Simulation summary

r²SCAN+rVV10 predicts that Sr2Ag2NiO2Se2 (I4/mmm, no. 139) has a ρ_calc of 6.64 g cm⁻³, an energy above the lowest-energy combination of other phases of 17 meV atom⁻¹ and an atomization energy per atom of 4.44 eV atom⁻¹. r2SCAN gives Heusler ScCu2In a ρ_calc of 7.40 g cm⁻³, an energy above the lowest-energy combination of other phases of 9 meV atom⁻¹, an atomization energy per atom of 3.91 eV atom⁻¹ and an electronic density of states at the Fermi level N(E_F) of 0.36 per eV per atom. r²SCAN+U gives Ni16Sn15PO48 (R3, no. 146) a ρ_calc of 6.59 g cm⁻³, an energy above the lowest-energy combination of other phases of 96 meV atom⁻¹ and an electronic density of states at the Fermi level N(E_F) of 0.03 per eV per atom. r²SCAN+rVV10 predicts that CsAuSiS3 (C2/m) has a ρ_calc of 4.48 g cm⁻³, an energy above the lowest-energy combination of other phases of -8 meV atom⁻¹ and an atomization energy per atom of 4.01 eV atom⁻¹. r²SCAN+rVV10 gives Bi24TcSb7Se48 (Cm, no. 8) a ρ_calc of 6.95 g cm⁻³, an energy above the lowest-energy combination of other phases of 53 meV atom⁻¹, an atomization energy per atom of 3.07 eV atom⁻¹ and an electronic density of states at the Fermi level N(E_F) of 0.00 per eV per atom. r²SCAN+rVV10 predicts that Ti2Ge (I4/mmm) has a ρ_calc of 5.77 g cm⁻³, an energy above the lowest-energy combination of other phases of 24 meV atom⁻¹, an atomization energy per atom of 5.30 eV atom⁻¹ and an electronic density of states at the Fermi level N(E_F) of 0.68 per eV per atom. r2SCAN gives Cu4InP10 (R3m, no. 160) a ρ_calc of 4.15 g cm⁻³, an energy above the lowest-energy combination of other phases of 31 meV atom⁻¹, an atomization energy per atom of 3.62 eV atom⁻¹ and an electronic density of states at the Fermi level N(E_F) of 0.31 per eV per atom. r2SCAN gives B1 yttrium(III) nitride a ρ_calc of 5.83 g cm⁻³, an energy above the lowest-energy combination of other phases of -334 meV atom⁻¹ and an atomization energy per atom of 6.41 eV atom⁻¹. As measured, it has a density of 5.9 g/cm³ (cubic, theoretical (fully dense) density) and a cohesive energy of 1197 kJ/mol, or 6.203 eV per atom (heats of formation). LDA gives CoPt3Si8 (Pm-3m) a ρ_calc of 8.16 g cm⁻³ and an electronic density of states at the Fermi level N(E_F) of 0.18 per eV per atom. r2SCAN predicts that zircon-type holmium vanadate has a ρ_calc of 5.92 g cm⁻³ and an energy above the lowest-energy combination of other phases of -193 meV atom⁻¹. r²SCAN+rVV10 predicts that ScGaO3 (C2/m, no. 12) has a ρ_calc of 4.62 g cm⁻³, an energy above the lowest-energy combination of other phases of 10 meV atom⁻¹ and an atomization energy per atom of 6.18 eV atom⁻¹. r²SCAN+rVV10 predicts that Cu2HgSnTeSe3 (Cm) has a ρ_calc of 6.57 g cm⁻³, an energy above the lowest-energy combination of other phases of 31 meV atom⁻¹ and an atomization energy per atom of 3.14 eV atom⁻¹.